DFT results

Mg3Na4Sb2O10 (P1, No. 1); r²SCAN; density 4.27 g/cm³; energy above competing phases 16 meV/atom; cohesive energy 4.45 eV/atom
CuLaAs2 (P4/nmm, No. 129); r²SCAN; density 7.00 g/cm³; energy above competing phases 6 meV/atom; cohesive energy 4.38 eV/atom; states at Fermi level 0.23 per eV per atom
Al4PtCaSi2 (P4/mmm, No. 123); r²SCAN; density 4.58 g/cm³; energy above competing phases -10 meV/atom; cohesive energy 4.53 eV/atom; states at Fermi level 0.17 per eV per atom
YCsO2 (P63/mmc, No. 194); r2SCAN+rVV10; density 5.79 g/cm³; energy above competing phases -61 meV/atom; cohesive energy 5.68 eV/atom
ThRh3B (Pm-3m); r²SCAN; density 11.92 g/cm³; energy above competing phases -30 meV/atom; cohesive energy 6.62 eV/atom; states at Fermi level 0.08 per eV per atom
Bi2Ca2Ra2O (P63/mmc, No. 194); r2SCAN+rVV10; density 6.45 g/cm³; energy above competing phases 116 meV/atom; cohesive energy 3.84 eV/atom
ScBaCsGe2O7 (P21/m, No. 11); r²SCAN; density 5.12 g/cm³; energy above competing phases 0 meV/atom; cohesive energy 5.43 eV/atom
calcium magnesium silicide (P4/nmm, No. 129); r²SCAN; density 2.20 g/cm³; cohesive energy 3.31 eV/atom
Ca6ZrO8 (Fm-3m); r²SCAN; density 3.51 g/cm³; energy above competing phases 16 meV/atom; cohesive energy 6.06 eV/atom
Al3Ga2Ge3Te4 (Pmn21, No. 31); optB86b-vdW; density 4.67 g/cm³; states at Fermi level 0.26 per eV per atom
PbCl2 (Fm-3m); r²SCAN; density 5.37 g/cm³; energy above competing phases 19 meV/atom; cohesive energy 3.18 eV/atom; vs expt.: PbCl2 (Pnma): cohesive energy 191 kcal/mol (298 K); PbCl2 (cotunnite, Pnma): density 5.85 g/cm³
Cu3I2Cl (Pnma, No. 62); r2SCAN+rVV10; density 5.67 g/cm³; cohesive energy 3.06 eV/atom
K2HgO2 (I4/mmm); r2SCAN+rVV10; density 5.00 g/cm³; energy above competing phases -220 meV/atom; cohesive energy 2.88 eV/atom
Pd6SiSb2 (P-62m, No. 189); r²SCAN; density 10.21 g/cm³; energy above competing phases -4 meV/atom; cohesive energy 4.35 eV/atom; states at Fermi level 0.44 per eV per atom
sodium lanthanum disulfide (Cm, No. 8); r²SCAN; density 3.69 g/cm³; cohesive energy 4.85 eV/atom
Ba2Li2P (R-3m, No. 166); r²SCAN; density 3.15 g/cm³; energy above competing phases 98 meV/atom; cohesive energy 2.69 eV/atom; states at Fermi level 0.48 per eV per atom
CaCsP (R-3m, No. 166); r2SCAN+rVV10; density 3.09 g/cm³; energy above competing phases 125 meV/atom; cohesive energy 3.06 eV/atom
GaTlF6 (R-3, No. 148); r2SCAN+rVV10; density 6.29 g/cm³; energy above competing phases 26 meV/atom; cohesive energy 3.82 eV/atom
NdVO4 (I41/amd); GGA-PBEsol; density 5.00 g/cm³
NbRh (P4/mmm); GGA-PBE; density 10.24 g/cm³; energy above competing phases -15 meV/atom; cohesive energy 6.78 eV/atom; states at Fermi level 0.85 per eV per atom
Ba2PCl (R-3m, No. 166); r2SCAN+rVV10; density 4.07 g/cm³; energy above competing phases -36 meV/atom; cohesive energy 4.32 eV/atom; vs expt.: density 4.01 g/cm³ (anti-α-NaFeO2 type)
Al3Ba (Cmcm, No. 63); r²SCAN; density 3.46 g/cm³; energy above competing phases 29 meV/atom; cohesive energy 3.46 eV/atom; states at Fermi level 0.38 per eV per atom
Ga2Ti4C3 (R-3m, No. 166); GGA-PBEsol; density 5.41 g/cm³; states at Fermi level 0.39 per eV per atom
Mg6Li6Ge4Se13 (I-43m, No. 217); r2SCAN+rVV10; density 3.51 g/cm³; cohesive energy 3.54 eV/atom